First-principles data

Formula	System	Method	Remark	Result
(2×1)-reconstructed Si(100) surface with each dimer atom capped by a single H	band of the C-H stretch of CH2 bonded to C and N (the 4th highest in wavenumber of 4 such; one mode per cell) at the reacting site after the step Si-H* + Hf(NEt2)4 → Si-Hf(NEt2)3* + HNEt2, 1.2 nm² cell	r2SCAN+rVV10	the product may have lower forms	average interatomic distance in the bonds that stretch 1.116 angstrom; Cartesian force constant of the bonded pair projected onto the bond axis 24.1 eV/Å²
β-Si3N4(0001) with 6.0 NH2 and 6.0 NH per nm²	band of the symmetric N-H stretch of NH2 bonded to Hf (3 modes per cell) at the reacting site after the step N-HfCl(NH2)2* + NH3 → N-Hf(NH2)3* + HCl (earlier: HfCl4 binds at N-H and loses Cl as HCl, then NH3 replaces the grafted group's Cl with NH2, releasing HCl (twice)), 1.5 nm² cell	rev-vdW-DF2	the product may have lower forms	average interatomic distance in the bonds that stretch 1.023 angstrom
clean (111) surface of copper	band of the symmetric Cu-O stretch of O bonded to three Cu and Ru (2 modes per cell) at the reacting site after the step RuO4 → RuO3* + O*, 0.9 nm² cell	r2SCAN+rVV10	the product may have lower forms	average interatomic distance in the bonds that stretch 2.006 angstrom; Cartesian force constant of the bonded pair projected onto the bond axis 4.2 eV/Å²
OH-terminated α-Al₂O₃(0001) with 15.3 bridging OH nm⁻²	band of the Mo-Cl stretch of Cl bonded to Mo (the lower in wavenumber of 2 such; one mode per cell) at the reacting site after the step O-MoCl4* + H2O → O-MoCl3(OH)* + HCl (earlier: MoCl5 binds at O-H and loses Cl as HCl), 1.4 nm² cell	rev-vdW-DF2	the product may have lower forms	average interatomic distance in the bonds that stretch 2.346 angstrom